First-principles data

Within BLYP, Pb₄S₂SeTe (112̄0) (R3m, No. 160) (6.6 Å film) (remark: doubtful: it includes the strain energy of another functional's geometry) is found to have a surface energy of 0.35 J/m².